Task: estimate the DFT (PBE) result for K2Na8O5 (#139).
Answer: density 2.43 g/cm³ and cohesive energy of the solid 2.89 eV/atom

Task: estimate the r2SCAN meta-GGA result for YMgCo3Si (#146).
Answer: maximum local magnetic moment 1.63 μB, μ_0M_s 0.51 T, unsigned degree of spin polarisation at EF 45 % and E(lowest non-FM order) − E(FM) 19.5 meV per magnetic atom

Task: estimate the HSEsol result for Tl2Ge2Se5 (C2/c).
Answer: calculated smallest valence-to-conduction band separation at the same k-point 2.23 eV, density 6.07 g/cm³ and energy above the convex hull of competing phases -13 meV per atom
In experiments on it, the density is 6 g/cm³ (Tl4Ge4S10 type, X-ray density, X-ray diffraction).

Task: estimate the r2SCAN meta-GGA result for Ti2RuH2 (#139).
Answer: E_f -0.6 eV/atom

Task: estimate the r2SCAN meta-GGA result for LiLa2Al (#225).
Answer: density 4.55 g/cm³, energy above the convex hull of competing phases 28 meV per atom, cohesive energy of the solid 3.48 eV/atom and DOS at EF 0.83 per eV per atom

Q: What does r²SCAN+rVV10 give for RbCu2I3 (#63)?
A: The magnetic moment per atom is 0.0 μB/atom.

Task: estimate the r2SCAN meta-GGA result for NbPS (#71).
Answer: E_f -1.0 eV/atom

Task: estimate the r²SCANh result for HfZr2O6 (#12).
Answer: E_f -3.7 eV/atom

Task: estimate the r²SCAN+rVV10 result for PbFCl-type CaBrF (#129).
Answer: layer exfoliation energy 16.5 meV/Å²

Q: What does DFT (PBE) give for UTc2Ga (P63/mmc)?
A: The E_f is -0.2 eV/atom.

Q: What does r²SCAN+rVV10 give for BaIr2Si2 (#14)?
A: The E_f is -0.9 eV/atom.

Task: estimate the r2SCAN meta-GGA result for Pd6BeIn2 (#189).
Answer: E_f -0.5 eV/atom